formula  symmetry  case  theory  remark  formation energy per atom [eV atom⁻¹]  measured
BaSrCu3O5  C2/m  C2/m order with 80% unlike pairs  PBEsol  -  -1.5  -
UPdSb$_2$  No. 129  -  r2SCAN  -  -0.6  -
LiZrIrSi  No. 216  -  HSE06  -  -1.0  -
ZrS$_2$  No. 59  -  HSE06  doubtful: it includes the strain energy of another functional's geometry  -1.5  ZrS2 (P-3m1): formation enthalpy = -135.3 kcal/mol, or -1.956 eV/atom (298 K)
CF$_2$OS  No. 14  -  vdW-DF2  -  -1.1  -
Ba2InO4  I4/mmm  -  HSE06  -  -2.0  -
Al$_4$SnSiS$_2$  No. 82  -  HSE06  -  -0.4  -
Sc$_2$AsSe  No. 59  -  TPSS  doubtful: it includes the strain energy of another functional's geometry  -1.6  -
ZrCuGe  I4/mmm  -  OFR2  -  -0.6  -
YLu$_5$Ru$_4$Ni$_2$  No. 139  -  PBEsol  -  -0.4  -
CsMnCl3  Pm-3m  -  GAM  doubtful: it includes the strain energy of another functional's geometry  -1.7  CsMnCl3 (CsMnCl3-I, rhombohedral, R-3m): formation enthalpy = -228.8 kcal/mol (298 K, solution calorimetry)
FeMn  No. 166  -  revTPSS  not the ground state; doubtful: it includes the strain energy of another functional's geometry  0.1  -
cubic Cu2DyPb  Fm-3m  -  MACE-MPA-0 (machine-learned potential)  -  -0.2  -
V6NiGe  Pm-3  -  SevenNet-l3i5 (machine-learned potential)  -  -0.2  -
Zr2MoAu  P4/mmm  -  RPA@r2SCAN  -  -0.3  -
C8H6O2  P21/c  -  r2SCAN+rVV10  -  -0.2  -
Hf$_5$Sb$_4$  No. 193  -  r2SCAN  -  -0.5  -
Ba$_3$MgTa$_2$Se$_9$  No. 164  -  LDA  doubtful: it includes the strain energy of another functional's geometry  -1.3  -
NbRu$_2$Al  No. 221  -  PBEsol  -  -0.6  -
Gd6GeTe3Se2  C2/m  -  PBEsol  not the ground state  -1.6  -
Co$_4$AgAl$_5$  No. 123  -  rev-vdW-DF2  doubtful: it includes the strain energy of another functional's geometry  -0.5  -
Ta$_8$Pt  No. 139  -  SevenNet-0 (machine-learned potential)  -  -0.2  -
PtCoO$_2$ delafossite  -  -  PBEsol  -  -0.9  -
Ba$_2$CrNbO$_6$  No. 225  -  WC  not the ground state  -2.8  -
Zr$_2$Mo$_2$CN$_3$  No. 44  -  PBEsol  -  -0.8  -
Mn6ZnSn  P-6m2  -  BEEF-vdW  not the ground state; doubtful: it includes the strain energy of another functional's geometry  0.2  -
CuSnNS  No. 166  -  PBEsol  -  0.0  -
Na$_2$CdSiSeS$_3$  No. 3  -  PBEsol  -  -0.9  -
La2FeO4  Fmmm  -  SOGGA  doubtful: it includes the strain energy of another functional's geometry  -2.7  -
Sc$_2$GeN  No. 194  -  MACE-MPA-0 (machine-learned potential)  -  -1.3  -
HfSnMo$_2$O$_{10}$  No. 2  -  BEEF-vdW  doubtful: it includes the strain energy of another functional's geometry  -2.2  -
Nb$_3$SeS  No. 63  -  r2SCAN  doubtful: it includes the strain energy of another functional's geometry  -0.8  -